First-principles data

At the PBEsol level, CsRb2InCl4 (P2/m) (remark: doubtful) shows a reciprocal of the direction-averaged inverse hole effective mass of 2.085 m_0.